Computed values

[harmonic transition-state theory on rev-vdW-DF2] dissociation step O2(a) → 2 O(a) over Ru(0001) with a Cp ligand density of 1.9 nm⁻², simulation cell of 1.59 nm² in the surface plane (remark: this method missed its lab check on clean surfaces' barriers; any barrier to entering the layer is left out; the saddle is mainly another motion than the bond's breaking): log₁₀ of the reaction probability per gas-surface collision at 300 °C, without blocking by the layer = 0.0
[harmonic transition-state theory on r2SCAN+rVV10//rev-vdW-DF2] the reaction N2H4* → 2 NH2* on Mo(110) precovered with 8.0 O per nm², 1.12 nm² cell (remark: the same calculation in rev-vdW-DF2 missed its lab check on clean surfaces' barriers; any barrier to entering the layer is left out): log₁₀ of the reaction probability per gas-surface collision at 300 °C, without blocking by the layer = 0.0